[LAK on r²SCAN geometries] reduced-density amorphous InGaZnO4 (ρ = 5.24 g cm⁻³), O atom (bonded to 2 In and 1 Ga; 3.55 Å from the defect) at interstitial H (charge -1; as a hydroxyl; nearest metals Zn at 2.6 Å, In at 2.7 Å, In at 2.7 Å, Ga at 3.0 Å and Ga at 3.3 Å) (remark: such values missed their lab check; a learned potential made the glass; metals trap two of the electrons, and in HSE06 such forms are almost never as stable as charge +1; includes a lasting rearrangement of the glass): NQCC C_Q for ¹⁷O = 4.58 MHz
[r²SCAN] amorphous ternary oxide containing indium and gallium in a mole ratio of 3 to 1, O atom (bonded to 2 In and 2 Ga; 2.89 Å from the defect) at an O vacancy (charge +2; the missing O was bonded to 3 In; nearest metals In at 2.3 Å, In at 2.4 Å, In at 2.5 Å, In at 2.8 Å and Ga at 3.7 Å) (remark: such values missed their lab check; a learned potential made the glass): NQCC C_Q for ¹⁷O = 3.12 MHz, asymmetry η_Q of the quadrupole coupling tensor = 0.86
[HSE06 on r²SCAN geometries] amorphous InGaZnO_x (In/Ga/Zn molar ratio 10/1/1), O atom (bonded to 4 In; 2.81 Å from the defect) at an O vacancy holding one H (charge -1; as H on metal; the missing O was bonded to 3 In; nearest metals In at 2.1 Å, In at 2.2 Å, In at 2.4 Å, Ga at 2.9 Å and In at 3.5 Å) (remark: such values missed their lab check; a learned potential made the glass; it may ionize in a larger cell; metals trap two of the electrons, and in HSE06 such forms are almost never as stable as charge +1; includes a lasting rearrangement of the glass): NQCC C_Q for ¹⁷O = -2.21 MHz
[r²SCAN with semicore states] amorphous In-Ga-Zn oxide (In:Ga:Zn = 3:1:2), O atom (bonded to 1 In and 3 Zn at 1.94 to 2.08 Å), defect-free, quenched sample 2 (remark: such values missed their lab check; a learned potential made the glass): NQCC C_Q for ¹⁷O = 2.98 MHz
[LAK on r²SCAN geometries] amorphous ternary oxide containing indium and gallium in a mole ratio of 1 to 2, O atom (bonded to 1 In and 2 Ga at 1.81 to 2.13 Å) (the lower in coupling of 2 such), no defects, quench #1 (remark: such values missed their lab check; a learned potential made the glass): NQCC C_Q for ¹⁷O = 4.08 MHz
[LAK on r²SCAN geometries] amorphous In-Ga-Zn oxide (In:Ga:Zn = 2:1:3), O atom (bonded to 1 In, 1 Ga and 2 Zn; 3.46 Å from the defect) at an O vacancy holding one H (charge +1; as H on metal; the missing O was bonded to 1 In, 1 Ga and 2 Zn; nearest metals Ga at 1.8 Å, Zn at 2.0 Å, Zn at 2.4 Å, In at 2.6 Å and Zn at 3.5 Å) (remark: such values missed their lab check; a learned potential made the glass): NQCC C_Q for ¹⁷O = 1.67 MHz
[LAK on r²SCAN geometries] amorphous InGaZnO_x (In/Ga/Zn molar ratio 5/1/6), O atom (neighbours In at 2.09 Å (which has 4 O), In at 2.31 Å (4 O), In at 2.31 Å (6 O), In at 2.43 Å (6 O); 2.53 Å from the defect) at an O vacancy holding one H (charge +1; as H on metal; the missing O was bonded to 2 In and 2 Zn; nearest metals Zn at 1.9 Å, In at 2.0 Å, In at 2.2 Å, Zn at 2.4 Å and Zn at 3.0 Å) (remark: such values missed their lab check; a learned potential made the glass; the sign means little, as η is near 1): NQCC C_Q for ¹⁷O = 2.18 MHz, asymmetry η_Q of the quadrupole coupling tensor = 0.91
[HSE06 on r²SCAN geometries] amorphous ternary oxide containing indium and gallium in a mole ratio of 1 to 5, O atom (bonded to 1 In and 2 Ga; 2.76 Å from the defect) at an O vacancy holding two H (charge +2; as one H on metal and a hydroxyl; the missing O was bonded to 1 In and 3 Ga; nearest metals Ga at 1.9 Å, Ga at 2.2 Å, Ga at 2.3 Å, In at 2.5 Å and Ga at 3.6 Å) (remark: such values missed their lab check; a learned potential made the glass): NQCC C_Q for ¹⁷O = 6.33 MHz
[HSE06 on r²SCAN geometries] amorphous Ga-Zn oxide (Ga:Zn = 1:5), O atom (bonded to 1 Ga and 3 Zn; 2.95 Å from the defect) at an O vacancy (charge 0; the missing O was bonded to 2 Ga and 1 Zn; nearest metals Ga at 1.4 Å, Ga at 1.6 Å, Zn at 1.7 Å, Zn at 3.3 Å and Zn at 3.4 Å) (remark: such values missed their lab check; a learned potential made the glass): NQCC C_Q for ¹⁷O = -3.27 MHz
[r²SCAN] amorphous InGaZnO_x (In/Ga/Zn molar ratio 2/1/2), O atom (bonded to 1 In, 1 Ga and 2 Zn; 3.11 Å from the defect) at an O vacancy holding one H (charge -1; as H on metal; the missing O was bonded to 2 In and 2 Zn; nearest metals Zn at 2.0 Å, In at 2.1 Å, In at 2.3 Å, Zn at 2.4 Å and Ga at 2.7 Å) (remark: such values missed their lab check; a learned potential made the glass; it may ionize in a larger cell; metals trap two of the electrons, and in HSE06 such forms are almost never as stable as charge +1): NQCC C_Q for ¹⁷O = 1.92 MHz, asymmetry η_Q of the quadrupole coupling tensor = 0.39
[HSE06 on r²SCAN geometries] amorphous In-Ga-Zn oxide (In:Ga:Zn = 1:2:1), O atom (bonded to 2 In, 1 Ga and 1 Zn; 2.60 Å from the defect) at an O vacancy (charge 0; the missing O was bonded to 3 In and 1 Ga; nearest metals In at 1.3 Å, Ga at 2.0 Å, In at 2.4 Å, In at 2.5 Å and Zn at 3.1 Å) (remark: such values missed their lab check; a learned potential made the glass): NQCC C_Q for ¹⁷O = 1.42 MHz
[HSE06 on r²SCAN geometries] amorphous In-Ga oxide (In:Ga = 1:1), O atom (bonded to 2 In and 1 Ga; 3.28 Å from the defect) at interstitial H (charge -1; as H on metal; nearest metals Ga at 1.8 Å, In at 2.0 Å, In at 2.7 Å, In at 3.1 Å and In at 3.4 Å) (remark: such values missed their lab check; a learned potential made the glass; usually not the lowest form at this charge; includes a lasting rearrangement of the glass): NQCC C_Q for ¹⁷O = 5.96 MHz
[HSE06 on r²SCAN geometries] amorphous InGaZnO_x (In/Ga/Zn molar ratio 1/3/2), O atom (bonded to 3 Ga; 3.29 Å from the defect) at an O vacancy holding one H (charge -1; as H on metal; the missing O was bonded to 1 In, 1 Ga and 2 Zn; nearest metals Zn at 1.4 Å, Ga at 1.6 Å, Zn at 2.3 Å, In at 2.4 Å and Ga at 3.4 Å) (remark: such values missed their lab check; a learned potential made the glass; it may ionize in a larger cell; metals trap two of the electrons, and in HSE06 such forms are almost never as stable as charge +1; the sign means little, as η is near 1): NQCC C_Q for ¹⁷O = 4.91 MHz
[LAK on r²SCAN geometries] amorphous form of In2O3, O atom (bonded to 4 In; 2.60 Å from the defect) at interstitial H (charge +1; as a hydroxyl; nearest metals In at 2.5 Å, In at 2.6 Å, In at 2.9 Å, In at 3.1 Å and In at 3.3 Å) (remark: such values missed their lab check; a learned potential made the glass; the structure isn't a minimum in HSE06): NQCC C_Q for ¹⁷O = -2.33 MHz
[r²SCAN] amorphous InGaZnO_x (In/Ga/Zn molar ratio 4/1/1), O atom (bonded to 3 In; 2.68 Å from the defect) at an O vacancy (charge 0; the missing O was bonded to 3 In; nearest metals In at 1.5 Å, In at 1.9 Å, In at 2.9 Å, In at 3.5 Å and In at 3.7 Å) (remark: such values missed their lab check; a learned potential made the glass; the structure isn't a minimum in HSE06): NQCC C_Q for ¹⁷O = 4.57 MHz, asymmetry η_Q of the quadrupole coupling tensor = 0.36
[r²SCAN] amorphous InGaZnO_x (In/Ga/Zn molar ratio 2/1/1), O atom (bonded to 1 In, 1 Ga and 2 Zn; 2.83 Å from the defect) at an O vacancy (charge 0; the missing O was bonded to 2 In and 2 Zn; nearest metals Zn at 1.6 Å, In at 1.9 Å, In at 2.2 Å, Zn at 2.4 Å and In at 3.5 Å) (remark: such values missed their lab check; a learned potential made the glass): NQCC C_Q for ¹⁷O = 2.96 MHz, asymmetry η_Q of the quadrupole coupling tensor = 0.80
[LAK on r²SCAN geometries] amorphous InGaZnO_x (In/Ga/Zn molar ratio 2/2/1), O atom (bonded to 1 In, 2 Ga and 1 Zn; 3.23 Å from the defect) at interstitial H (charge -1; as H on metal; nearest metals In at 1.9 Å, In at 2.0 Å, In at 2.2 Å, Zn at 2.9 Å and Ga at 3.2 Å) (remark: such values missed their lab check; a learned potential made the glass; usually not the lowest form at this charge): NQCC C_Q for ¹⁷O = -2.67 MHz